First-principles data

* W₃S₄Se₂, 2D form, isotropic in-plane strain of +1.5%: PW91 (remark: doubtful) electron affinity (EA) 3.67 eV
* trigonal HfZr₂N₃ (P3̄m1, No. 164), under uniaxial strain of +2.4% in the [112̄0] direction: PET-OMAD-S (machine-learned potential) average volume per atom 11.8 A^3/atom
* trigonal In₂NAs (P3m1, No. 156): LDA mean density of states in a window of roughly ±0.2 eV centred on E_F 0.177 states/eV per atom
* trigonal GaVGe₂ (P3m1, No. 156): PET-OMat-S (machine-learned potential) (remark: without LO-TO splitting) top zone-centre optical mode 241 cm^-1